Simulation summary

Compound & Symmetry & Theory & Density of states within about 0.4 eV of the Fermi level [states/eV per atom] \\
\hline
Ti3TaAl2C2 & P3m1 & r²SCAN & 0.352 \\